DFT results

Calculations on the hafnium nickel germanide Hf₄Ni₇Ge₆ (Im-3m) with MACE-MPA-0 (machine-learned potential) yield a polycrystalline P-wave velocity of 4.999 km s⁻¹, a transverse elastic wave velocity in the polycrystal of 2.762 km s⁻¹ and a Debye temperature from elastic wave velocities of 375.6 K.